Within r2SCAN, the neutral C vacancy (VC) in UTaC$_{2}$ [P6$_{3}$/mmc] is found to have a vacancy-induced Δμ$_{tot}$ of 1.44 μB.
The neutral N vacancy (VN) in CoMn$_{3}$MoN$_{5}$ [P6$_{3}$mc] was studied in r2SCAN, where its vacancy-induced Δμ$_{tot}$ equals 0.23 μB.
The neutral O vacancy (VO) in Sn$_{3}$Ta$_{7}$O$_{20}$ [C2/c] was studied in r2SCAN, where its vacancy-induced Δμ$_{tot}$ equals -0.20 μB.
The neutral In vacancy (VIn) in CuAu-ordered InGaSb$_{2}$ was studied in r²SCAN+rVV10, where its vacancy-induced Δμ$_{tot}$ equals 0.00 μB.
Within r2SCAN, a neutral O vacancy in Tl3Sc5O12 [P1] is found to have a vacancy-induced Δμ$_{tot}$ of 0.00 μB.
Within r²SCAN+U, the neutral O vacancy (VO) in calcite-type CrBO$_{3}$ is found to have a vacancy-induced Δμ$_{tot}$ of 0.00 μB.
The neutral Ga vacancy (VGa) in GaSnO$_{2}$ [R-3m] was studied in r2SCAN, where its vacancy-induced Δμ$_{tot}$ equals 0.00 μB.
The neutral Ge vacancy (VGe) in Ca$_{2}$Ge$_{7}$O$_{16}$ [P-4b2] was studied in r2SCAN, where its vacancy-induced Δμ$_{tot}$ equals 0.00 μB.
A neutral Pb vacancy in Rb7LiPb8O12 [P1] was studied in r2SCAN, where its vacancy-induced Δμ$_{tot}$ equals 1.29 μB.
The neutral N vacancy (VN) in Sc$_{2}$AlN$_{3}$ [C2/m] was studied in r2SCAN, where its vacancy-induced Δμ$_{tot}$ equals 0.00 μB.
The neutral Ni vacancy (VNi) in half-Heusler HfNiSn [F-43m] was studied in r2SCAN, where its vacancy-induced Δμ$_{tot}$ equals 0.00 μB.
Within r2SCAN, the neutral Si vacancy (VSi) in MgSiB$_{2}$ [P4$_{2}$/mmc] is found to have a vacancy-induced Δμ$_{tot}$ of 0.00 μB.